Calculated properties

Within a learned potential, amorphous Si71Al29 oxide is found to have a mass per unit volume of 2.320 g/cm3, an atom density of 69.45 atoms/nm³ and an average cation coordination number of 4.041.

non-crystalline Ga17Ge16Se67 was studied in r2SCAN+rVV10 (remark: a learned potential made the glass), where its density (d) equals 4.380 g/cm3, its elastic modulus (E) equals 21.9 GPa, its mean coordination number ⟨r⟩ equals 2.81, its average bond length equals 2.403 Å and its ΔE_form equals -0.337 eV/atom.

Within r2SCAN, a-Al22W49Zn29 (remark: a learned potential made the glass) is found to have a density (d) of 12.37 g/cm3, a mean coordination number ⟨r⟩ of 12.2, an average bond length of 2.781 Å and a ΔE_form of 0.249 eV/atom.

Within r2SCAN+rVV10, non-crystalline La0.6Si0.33Te0.07O1.7 (remark: a learned potential made the glass) is found to have a density (d) of 5.165 g/cm3, an elastic modulus (E) of 73.6 GPa, an average cation coordination number of 5.84, an average bond length of 2.286 Å and a ΔE_form of -3.35 eV/atom.